RPBE gives As migration along the Ti-terminated Rh(111)/TiN(111) coincidence interface (lattices matched 16:13 by surface cells, in-plane rotation 13.9°, TiN lattice strained to fit by -0.4% and -0.4%) (remark: the same calculation in r2SCAN missed its lab check; an idealized interface) an activation energy for migration of the As–vacancy pair on Rh sites along [-101] of 1.45 eV and an activation energy for migration of the As–vacancy pair on Rh sites along [1-21] of 1.45 eV.